Calculated properties

| formula | symmetry | case | functional | ΔE_f [eV atom⁻¹] |
|---|---|---|---|---|
| Hg2CdIn intermetallic | C222 | - | r²SCAN | 0.0 |
| Te6BrCl2 | C2/m | - | r²SCAN+rVV10 | -0.3 |
| TlBO2 | P21 | - | r²SCAN+rVV10 | -1.9 |
| Li3Pt2Sb2 (lithium platinum antimonide) | P-4m2 | spin polarization neglected | r²SCAN | -0.7 |
| RuPd2 intermetallic | P-3m1 | - | LDA | 0.1 |
| MgNiFeO4 (magnesium nickel iron oxide) | Imma | - | r²SCAN+U | -1.7 |
| Nb5Pt3B (niobium platinum boride) | P6_3/mcm | - | GGA-PBE | -0.6 |
| KPbBi | Pnma | - | r²SCAN+rVV10 | -0.4 |
| NaPbSbTe3 | Cc | - | r²SCAN+rVV10 | -0.5 |
| RbBa2F5 (rubidium barium fluoride) | R3m | - | HSE | -3.7 |
| Tl2Cu3O4 (thallium copper oxide) | I4/mmm | - | r²SCAN | -0.7 |
| Li6TlNbO6 (lithium thallium niobium oxide) | R-3m | - | r²SCAN | -2.2 |
| FeSBr | Pca2_1 | - | r²SCAN+rVV10 | -0.5 |
| Ti2MnCo intermetallic | Fm-3m | - | r²SCAN | -0.3 |
| AlCrF5 (aluminum chromium fluoride) | C2/c | - | r²SCAN+U | -3.4 |
| Ti5SnS4 (titanium tin sulfide) | P-6m2 | - | GGA-PBE | -1.2 |
| HgIBr | Cmc2_1 | - | rev-vdW-DF2 | -0.3 |
| CaIr4B4 (calcium iridium boride) | P4_2/n | - | GGA-PBE | -0.5 |
| CuFeF4 (copper iron fluoride) | I4/mcm | - | r²SCAN | -2.1 |
| CrTiO4 (chromium titanium oxide) | Pmn2_1 | - | r²SCAN+U | -2.6 |
| MgFeGe (magnesium iron germanide) | Pnma | - | GGA-PBE | -0.1 |
| FeNbI6 (iron niobium iodide) | C2 | - | r²SCAN+U | -0.4 |
| Li8Al intermetallic | I4/mmm | - | GGA-PBE | 0.0 |
| PbBPO5 | P3_121 | - | HSE | -2.2 |